## AgAlSeS (I212121, no. 24), 1:1 superlattice
PW91 results
volume: 24 Å³/atom